DFT results

Formula, Case, Method, Remark, Result
Cu(111)/Si-terminated 3C-SiC(111) coincidence interface containing Mg, "lowest-energy site, one solute atom per 0.72 nm², 13:9 surface unit cell match, twist angle 13.9°, SiC strain -1.4% and -1.4%", r²SCAN, "an idealized interface, with no sites tried inside the SiC", shortest Mg-Cu distance from the solute 2.52 Å; shortest Mg-Si distance from the solute 2.71 Å; shortest Mg-C distance from the solute 2.72 Å; Bader charge of the Mg solute 1.60 e; Voronoi volume of the Mg solute 13.0 Å³
Mg at the [001] Σ13 (510) symmetric tilt grain boundary in fcc Cu, "lowest-energy site, one solute atom per 0.98 nm²", r²SCAN, -, shortest Mg-Cu distance from the solute 2.69 Å; Bader charge of the Mg solute 1.60 e; Voronoi volume of the Mg solute 15.6 Å³